According to hybrid DFT (HSE06), near-interface V_O, SiO2 on the polar faces of Al0.25Ga0.75N (2.6 Å into the amorphous SiO2 from interface 1, the metal face, (0001), of Al0.25Ga0.75N against SiO2, at a site bonded to 2 Si) (remark: one site in one model; this method missed its lab check) has an effective correlation energy U (charge +1) of -0.97 eV.
At the hybrid DFT (HSE06) level, O_i near the a-HfO2/a-In2O3 interface (0.3 Å into the amorphous HfO2 from interface 2, bonded to 1 Hf + 2 O at charge +2, bonded to 3 Hf at charge -2) (remark: one site in one model; this method missed its lab check) shows an effective correlation energy U (charge +1) of -0.71 eV.
At the DFT (r2SCAN) level, an O vacancy near the interface of amorphous La2O3 on amorphous HfO2 (4.1 Å into the amorphous HfO2 from interface 2, at a site bonded to 3 Hf) (remark: one site in one model; a nearby site is lower; a lower state of another sort isn't counted; a lower structure may be missing; the same calculation in HSE06 missed its lab check) shows an effective correlation energy U (charge +1) of 0.32 eV.
According to DFT (r2SCAN), Ga_i near the a-Al2O3/a-InGa3Zn2O8 interface (1.8 Å into the amorphous InGa3Zn2O8 from interface 1, bonded to 4 O at charge +3, bonded to 3 O + 1 Zn at charge +1) (remark: one site in one model; includes a wider rearrangement of the stack; not converged with the cell's size; an unsure charge correction; its depth differs with its charge; the same calculation in HSE06 missed its lab check) has an effective correlation energy U (charge +2) of -0.98 eV.